{"compound": "Sr2RuFeO6", "space_group": "P4/mmm", "system": "+1.5% uniaxial deformation along [110]", "method": "DFT-PBEsol", "mean density of states in a window of roughly ±0.2 eV centred on E_F [states/eV per atom]": 0.425, "spin polarization ratio near the Fermi energy [%]": 21.28, "maximum site-projected spin moment [μB]": 2.979, "total energy per atom referenced to zero strain [meV/atom]": 1.459, "uniaxial stress σ (positive in tension) [GPa]": 2.518}
{"compound": "SrCaVO4", "space_group": "I4mm", "method": "DFT-PBEsol", "mean density of states in a window of roughly ±0.2 eV centred on E_F [states/eV per atom]": 0.312, "spin polarization ratio near the Fermi energy [%]": 81.80, "maximum site-projected spin moment [μB]": 0.742}
{"compound": "molybdenum (Mo)", "space_group": "Im-3m", "system": "starting from a body-centered cubic lattice", "method": "revTPSS", "mean density of states in a window of roughly ±0.2 eV centred on E_F [states/eV per atom]": 0.602, "⟨v_F⟩ [10⁵ m/s]": 7.951}
{"compound": "Cu4CoNiSn2", "space_group": "Amm2", "system": "-2.4% uniaxial deformation along [001]", "method": "DFT-PBE", "mean density of states in a window of roughly ±0.2 eV centred on E_F [states/eV per atom]": 0.573, "total energy per atom referenced to zero strain [meV/atom]": 3.687, "uniaxial stress σ (positive in tension) [GPa]": -3.303}
{"compound": "Ga2S2Se", "space_group": "P-3m1", "method": "RPBE", "mean density of states in a window of roughly ±0.2 eV centred on E_F [states/eV per atom]": 0.402}
{"compound": "SnMoSe4", "space_group": "P2/m", "method": "revTPSS", "mean density of states in a window of roughly ±0.2 eV centred on E_F [states/eV per atom]": 0.541}
{"compound": "Lu2PBi", "space_group": "R-3m", "method": "DFT-PBEsol", "mean density of states in a window of roughly ±0.2 eV centred on E_F [states/eV per atom]": 0.332, "⟨v_F⟩ [10⁵ m/s]": 5.534}
{"compound": "Ni3Sn2Bi2", "space_group": "Cm", "system": "at p = 6 GPa", "method": "DFT-PBEsol", "mean density of states in a window of roughly ±0.2 eV centred on E_F [states/eV per atom]": 0.407}
{"compound": "HfTi2ZrSi4", "space_group": "Pmmm", "method": "LAK", "mean density of states in a window of roughly ±0.2 eV centred on E_F [states/eV per atom]": 0.478}
{"compound": "Ca2AuGe", "space_group": "Amm2", "method": "LAK", "mean density of states in a window of roughly ±0.2 eV centred on E_F [states/eV per atom]": 0.503, "⟨v_F⟩ [10⁵ m/s]": 4.161}
{"compound": "TiReSe4", "space_group": "P-6m2", "system": "at p = 2 GPa", "method": "rev-vdW-DF2", "mean density of states in a window of roughly ±0.2 eV centred on E_F [states/eV per atom]": 0.760}
{"compound": "hcp copper", "space_group": "P63/mmc", "system": "+1.6% equibiaxial strain in (0001), other strain components zero", "method": "LDA (VWN)", "mean density of states in a window of roughly ±0.2 eV centred on E_F [states/eV per atom]": 0.325, "⟨v_F⟩ [10⁵ m/s]": 9.957}